DFT results

Formula, Symmetry, Theory, Result
MgRhPt2, Cmmm, r2SCAN, cell volume per atom 14.8 Å3/atom
CaPdIrO6, P-31c, r2SCAN, energy above the convex hull 14 meV atom⁻¹; atomization energy per atom 4.63 eV atom⁻¹; density ρ 6.27 g cm⁻³; formation enthalpy with spin-orbit coupling -1.269 eV atom⁻¹
SrIr2GaSn, P4/nmm, r2SCAN, compression modulus 119 GPa
NbRu2Cu, "P4/mmm, tetragonal", r2SCAN, DOS at the Fermi level 0.86 per eV per atom
In5Se5Cl, "P2_1/m, monoclinic", r2SCAN+rVV10, EFG tensor eigenvalue Vzz for Cl -5.38 ×10²¹ V/m²; EFG asymmetry parameter η at the Cl site 0.44; magnitude of e²qQ/h at the Cl site 10.6 MHz; frequency of the uppermost Cl NQR line 5.47 MHz
C8H17B10NO, "P2_1, monoclinic", r2SCAN+rVV10 shifted to the HSE06 gap, photon energy at which the direct absorption coefficient reaches 1 μm⁻¹ 5.50 eV; calculated energy difference ΔE (absorption onset minus band gap) 0.13 eV; photon energy at which the direct absorption coefficient reaches 10 μm⁻¹ 5.82 eV; 589 nm absorption coefficient due to k-conserving transitions 0.00 per μm; maximum theoretical PV efficiency for a 0.5-micrometer-thick absorber (direct absorption only) 0.0 %
Nb4CoNi, P4/mcc, r2SCAN, mean Bader charge on niobium atoms 0.59 e; mean Bader charge on cobalt atoms -1.20 e; mean Bader charge on nickel atoms -1.16 e
La2ZrRh4Ge3, "P-4m2, tetragonal", r2SCAN, Rh–Ge nearest-neighbor distance 2.49 Å; Zr–Rh nearest-neighbor distance 2.65 Å; La–Ge nearest-neighbor distance 3.23 Å
KLiIrCl6, "P-31c, trigonal", HSE06, calculated band gap 1.28 eV
HgGe2S2, "R-3m, rhombohedral", r2SCAN+rVV10, average Bader volume of Hg 34.2 Å3; average Bader volume of Ge 15.8 Å3; average Bader volume of S 25.1 Å3
Ca2Mg5P3N2, "I4/mmm, tetragonal", r2SCAN, DOS at the Fermi level 0.34 per eV per atom
K3AcPu2Te6, C2/m, r2SCAN+rVV10, largest magnetic moment from the spin density integrated over an atomic sphere 4.98 μ_B
Na2CaMnAl2(PO4)2(OH)2F4, P-1, r2SCAN+U, mean Bader charge on oxygen atoms -1.58 e; mean Bader charge on fluorine atoms -0.89 e
BaNiSn, C2/m, r2SCAN+rVV10, E_form -0.44 eV atom⁻¹
C24H22FeN4O2, P-1, r2SCAN+rVV10, carbon 2p occupation number per atom 2.8; band center ε_2p − E_VBM of occupied C states -5.55 eV; oxygen 2p occupation number per atom 4.7; band center ε_2p − E_VBM of occupied O states -3.34 eV
RhIr3Ga4, "P4/mmm, tetragonal", r2SCAN, "CIELAB lightness L* 74; CIELAB a* (+ red, − green) 1; CIELAB b* (+ yellow, − blue) 0.00; C*ab 1"